compound & theory & remark & adsorption energy from the free atom, once it has entered or rearranged the surface [eV] \\
\hline
a single Mo adatom at a close-packed step of Cu(100) & r²SCAN+rVV10 & this method missed its lab check on metal adatoms; one such structure, met by chance & -3.580 \\
a single Ru adatom on Rh(111) with a quarter monolayer of C & DFT (PBEsol) & the same calculation in r2SCAN+rVV10 missed its lab check on metal adatoms; the added element's arrangement is assumed; one such structure, met by chance & -8.529 \\
single Ir adatom on a 2-ML pseudomorphic Cu film on Ir(111) & r²SCAN+rVV10 & this method missed its lab check on metal adatoms; the program warned about an electronic state; the added element's arrangement is assumed; one such structure, met by chance & -6.278 \\
single Ir atom adsorbed on bare Ge(100) in the p(2×2) asymmetric-dimer reconstruction & r²SCAN+rVV10 & this method missed its lab check on metal adatoms; a lower site may have been missed; one such structure, met by chance & -6.845 \\
a single Ru adatom at a B step (with a triangular microfacet), with In in every third site of its edge, of Ru(0001) & DFT (PBEsol) & the same calculation in r2SCAN+rVV10 missed its lab check on metal adatoms; functionals disagree on its spin; the added element's arrangement is assumed; one such structure, met by chance & -7.371 \\
adsorbed Ru monomer on a pseudomorphic Pd double layer on Mo(110) & r²SCAN+rVV10 & this method missed its lab check on metal adatoms; the added element's arrangement is assumed; one such structure, met by chance & -4.730 \\
Mo/Co(0001) (single Mo adatom, 0.25 ML C) & RPBE & the same calculation in r2SCAN+rVV10 missed its lab check on metal adatoms; the added element's arrangement is assumed; one such structure, met by chance & -6.567 \\